Calculated properties

orthorhombic LuSI (space group Pmmn, no. 59) by GGA-PBE → volume per atom 37.0 Å3/atom
monoclinic Rb2Pb2TeSe2 (space group C2/c, no. 15) by r2SCAN+rVV10 → mass density 5.25 g/cm³, energy relative to the most stable decomposition products 52 meV/atom, cohesive energy 3.11 eV atom⁻¹
triclinic sodium aluminium hydride (NaAlH4) (space group P-1, no. 2) by GGA-PBE → mass density 0.88 g/cm³, energy relative to the most stable decomposition products 18 meV/atom [experimental value: NaAlH4 (tetragonal, I41/a): density = 1.28 g/cm³]
tetragonal rubidium hexafluorozirconate (Rb2ZrF6) (space group I4/m, no. 87) by PBE0 → theoretical smallest direct band-gap energy Eg,dir 9.60 eV, mass density 2.93 g/cm³, energy relative to the most stable decomposition products 22 meV/atom
tetragonal CaGeN2 (space group I-42d, no. 122) by PBEsol, quasi-harmonic to first order → PBEsol coefficient of linear thermal expansion (CLTE) at 300 K, averaged over the three axes 7.1 ppm/°C, mean linear CTE (300–1000 K, PBEsol) 8.5 ppm/°C, mode-averaged Grüneisen parameter at 300 K calculated with the PBEsol functional 0.91, PBEsol thermal pressure coefficient at 300 K 2.15 MPa/K
tetragonal Rb2CuGaBr6 (space group I4/m, no. 87) by r2SCAN+rVV10 → volume per atom 27.9 Å3/atom
tetragonal WPt2Zn (space group P4/mmm, no. 123) by r²SCAN → volume per atom 14.8 Å3/atom
monoclinic AcMgPTe (space group P21/c, no. 14) by r²SCAN → net magnetization 0.00 μB per atom
cubic LuThFe4 (space group F-43m, no. 216) by r²SCAN → mass density 10.61 g/cm³, energy relative to the most stable decomposition products 73 meV/atom, cohesive energy 4.81 eV atom⁻¹, total DOS at the Fermi energy 0.97 per eV per atom
orthorhombic CaRu2O6 (space group Pmn21, no. 31) by r²SCAN → formation energy from the elements -1.54 eV atom⁻¹
monoclinic Ca2BeWN4 (space group C2, no. 5) by r2SCAN+rVV10 → volume per atom 12.9 Å3/atom
tetragonal copper(II) oxide (CuO) (space group I4/mmm, no. 139) by HSE → net magnetization 0.00 μB per atom
rhombohedral bismuth orthoborate (BiBO3) (space group R32, no. 155) by r2SCAN+rVV10 → net magnetization 0.00 μB per atom
tetragonal MgMn2NiP2 (space group P-4m2, no. 115) by r²SCAN → site magnetic moment (max.) 3.68 Bohr magnetons, μ0M 0.00 T, absolute value of the spin polarization at EF 0.0 %, min(E_non-FM) − EFM -338 meV per magnetic atom
monoclinic LiSi2BO6 (space group C2, no. 5) by r²SCAN → formation energy from the elements -2.80 eV atom⁻¹
LiRh2As (space group Fm-3m) by r²SCAN → formation energy from the elements -0.57 eV atom⁻¹
monoclinic Bi2FeAlO6 (space group Pc, no. 7) by r2SCAN+U → volume per atom 11.9 Å3/atom
orthorhombic Rb2PdS2 (space group Immm, no. 71) by HSE → theoretical smallest direct band-gap energy Eg,dir 2.84 eV
(CO2)(BrCl) (space group P21) by HSE06+D3 → theoretical smallest direct band-gap energy Eg,dir 4.09 eV, mass density 2.33 g/cm³
rhombohedral caesium permanganate (CsMnO4) (space group R3m, no. 160), ISPIN = 1 by r²SCAN → mass density 3.26 g/cm³, cohesive energy 4.12 eV atom⁻¹ [experimental value: CsMnO4 (orthorhombic, Pnma): density = 3.579 g/cm³]
Tl2PbO2 (space group Pnma) by HSE → theoretical smallest direct band-gap energy Eg,dir 0.86 eV
tetragonal Na2PdH4 (space group P4/mmm, no. 123) by the Bethe-Salpeter equation (on r2SCAN's bands) → lowest singlet exciton binding energy from the Bethe–Salpeter equation 0.483 eV, energy of the first bright exciton relative to the lowest singlet exciton 0.000 meV, total oscillator strength per unit volume of the lowest-energy bright exciton 4.19 per nm³, lowest bright exciton oscillator strength for optimally polarised light 12.6 per nm³
tetragonal La2Th4Pb2C (space group I4/mmm, no. 139) by r2SCAN+rVV10 → bulk modulus K 60 GPa
hexagonal Ti3PtB4 (space group P-6m2, no. 187), ISPIN = 1 by GGA-PBE → formation energy from the elements -0.94 eV atom⁻¹